Computed values

A chemically disordered alloy of Co0.267Al0.733P (F-43m, cubic) was studied in r²SCAN, where its heat of formation equals -0.46 eV/atom.
Measurements on Na3NpF8 (I4/mmm) find a formation enthalpy of -3714 kJ/mol, or -3.2078 eV/atom (298.15 K, derived from reaction data). Within r²SCAN, Na3NpF8 (I4/mmm, tetragonal) is found to have a heat of formation of -3.36 eV/atom.
Ba6Au2Ga (Fmmm, orthorhombic) was studied in r2SCAN+rVV10, where its heat of formation equals -0.47 eV/atom.
Within r2SCAN0, VAu2 (Cmcm) is found to have a heat of formation of -0.46 eV/atom.
Within r²SCAN, Ba2Ag2Ga (C2/m) is found to have a heat of formation of -0.30 eV/atom.
Within r²SCAN, Zr2CuSi (P21/m) is found to have a heat of formation of -0.61 eV/atom.
Measurements on NpN (Fm-3m) find a formation enthalpy of -305 kJ/mol, or -1.58 eV/atom (298.15 K, assessed value, from vaporisation data near 2000 K, vapour pressure measurements). NpN (Fm-3m) was studied in r²SCAN, where its heat of formation equals -1.57 eV/atom.
BaSm2Ti4O12 (Pm, monoclinic) was studied in r2SCAN0, where its heat of formation equals -3.58 eV/atom.